Computed values

compound	case	theory	remark	result
reaction hfac* → CHC(CF3)O* + CF3CO* on Ir(111)	hfac: hexafluoroacetylacetonate	harmonic transition-state theory on r2SCAN+rVV10//rev-vdW-DF2	the same calculation in rev-vdW-DF2 missed its lab check on barriers	log10(k<sub>1</sub>/s⁻¹), forward step, T = 200 °C 7.6; log10(k<sub>1</sub>/s⁻¹), forward step, T = 300 °C 8.6; log10(k<sub>1</sub>/s⁻¹), forward step, T = 400 °C 9.4; 300 °C reverse rate constant per site at unit coverages, log10(k/s⁻¹) 4.7
Si(100)-(2×1), with one H on each dimer atom	BCl3 adsorbed, 1.18 nm² cell, gas at 10 Pa	transition-state theory on r2SCAN+rVV10	not checked against measurements	log10(equilibrium coverage) of the molecularly adsorbed species at 250 °C, as a fraction of sites and with reactions neglected -9.6
In-Zn-O in the amorphous phase (In:Zn at. ratio 1:3)	In atom (neighbours O at 2.06, 2.14, 2.22 and 2.28 Å; H at 1.77 Å; nearest metal Zn at 3.04 Å; 1.77 Å from the defect) at an O vacancy holding two H (charge 0; as two H on metals; the missing O was bonded to 3 In and 1 Zn; nearest metals In at 2.1 Å, Zn at 2.1 Å, In at 2.2 Å, In at 2.6 Å and Zn at 2.9 Å)	r2SCAN ΔSCF	not checked against measurements; a learned potential made the glass	In 3d XPS binding energy shift vs. the mean over In atoms in the defect-free film 0.13 eV
α-cristobalite SiO<sub>2</sub>(101) terminated by 4.9 non-geminal single silanol groups per nm²	reaction O-Zr(C5H5)(NMe2)2* → O-Zr(C5H5)(NMeCH2)* + HNMe2 (hydrogen transfer between ligands; following O-H* + ZrCp(NMe2)3 → O-Zr(C5H5)(NMe2)2* + HNMe2; the grafted Zr is bonded to one O of the surface), surface cell area 1.63 nm²	transition-state theory on RPBE//r2SCAN+rVV10	not checked against measurements	common logarithm of the reaction rate constant over the barrier (s⁻¹) at T = 100 °C -4.8; common logarithm of the reaction rate constant over the barrier (s⁻¹) at T = 200 °C -1.0; common logarithm of the reaction rate constant over the barrier (s⁻¹) at T = 300 °C 1.4; common logarithm of the reaction rate constant over the barrier (s⁻¹) at T = 400 °C 3.2
gas-phase reaction AsMe3 + NH3 → AsMe2(NH2) + CH4	-	ωB97M-V//PBE0-D3(BJ)	not checked against measurements	heat of reaction at 298 K (ΔH, negative if exothermic) -8.1 kJ/mol; reaction Gibbs free energy at 298 K and 1 bar -10 kJ/mol; reaction Gibbs free energy at 500 K and 1 bar -11 kJ/mol; reaction Gibbs free energy at 700 K and 1 bar -12 kJ/mol
substitutional Al at the Si site 0.4 Å below the Sc-terminated ScSi(010) surface	axes c < a < b	r2SCAN+rVV10 on rescaled rev-vdW-DF2 geometries	the same calculation in rev-vdW-DF2 missed its lab check on pure metals; run without spin, though it may be magnetic; reference state: run without spin, though it may be magnetic	energy of segregation from the corresponding site 5.4 Å deep to this site (negative if favorable) -0.29 eV
loss of Cl⁻ from Ti(GeH<sub>3</sub>)Cl<sub>3</sub> on gas-phase electron attachment to leave neutral Ti(GeH<sub>3</sub>)Cl<sub>2</sub>	-	r2SCAN-D4//ωB97X-D3(BJ)	not checked against measurements	thermochemical threshold E<sub>th</sub>(0 K) 0.92 eV
interstitial O in amorphous In-Ga-Zn oxide (In:Ga:Zn = 2:1:3)	at a site where it rests at charge 0 as a peroxide ion, with O bonded to Zn at 1.90 Å, Zn at 2.05 Å, and O bonded to Zn at 2.08 Å, Zn at 2.12 Å, In at 2.14 Å	HSE06 (relaxed in HSE06)	a learned potential made the glass; not checked against measurements, and a related check on crystals missed; one site in one model	(0/-) charge transition level below the CBM 0.83 eV; (-/2-) charge transition level below the CBM 1.19 eV; (0/2-) charge transition level above the VBM 1.31 eV; (0/-) charge transition level above the VBM 1.50 eV; (-/2-) charge transition level above the VBM 1.13 eV